formula  symmetry  case  method  remark  surface energy γ [J m-2]
(11-20)-oriented Ti4GaC2Se surface  P-6m2  7.8 Å film  PET-MAD-S 1.6 (machine-learned potential)  -  2.14
(11-20)-oriented BaZn surface  P63/mmc  11.5 Å film  AM05  doubtful: it includes the strain energy of another functional's geometry  0.72
(110)-oriented Pd2Ni surface  Immm  10.8 Å film  WC  doubtful: it includes the strain energy of another functional's geometry  1.88
AuCuGa2O4  P-6m2  (11-20) surface, 6.0 Å film  HISS+SOC  doubtful: it includes the strain energy of another functional's geometry  0.93
MgMnAu2  Fm-3m  (110) surface, 9.0 Å film  DFT (PBEsol)  -  1.16
(110)-oriented KNaPdSe2 surface  Cmc21  14.3 Å film  r2SCAN meta-GGA  doubtful: it includes the strain energy of another functional's geometry  0.87
(110)-oriented Sc2Zr2Ag surface  I4/mmm  9.0 Å film  DFT-LDA  doubtful: it includes the strain energy of another functional's geometry  1.45
Mo3Co3Al2  R32  (10-10) surface, 10.0 Å film  optB88-vdW  doubtful: it includes the strain energy of another functional's geometry  2.34